Simulation summary

Compound & Case & Method & Remark & Result \\
\hline
gas-phase dissociative ionization e⁻ + Ni(CO)3(thf) → Ni(CO)3⁺ + THF + 2 e⁻ & thf: tetrahydrofuran & ωB97M-V//ωB97X-D3(BJ) & not checked against measurements; the double hybrid and the other functionals disagree & thermodynamic threshold (T = 0 K) 7.94 eV \\
wurtzite AlN & complex of O on the N site and an Al vacancy, charge +1, spin 3/2, about Cs symmetry, nucleus: Al with 4 N at 1.88 to 1.90 Å, 1.9 Å from the atom with the most spin, mean of 2 alike & HSE06 & a state with opposed spins is lower; the ground state is unsure; the isotropic part lacks core polarization & smallest-magnitude principal component of A(²⁷Al) -7.89 MHz; intermediate-magnitude principal component of A(²⁷Al) -9.05 MHz; largest-magnitude principal value of the ²⁷Al hyperfine tensor -9.33 MHz \\